First-principles data

[CHGNet 0.3.0 (machine-learned potential)] InGaSc2N4 [R3m], under biaxial strain of -3% in the (0001) plane: volume per atom = 14 Å³/atom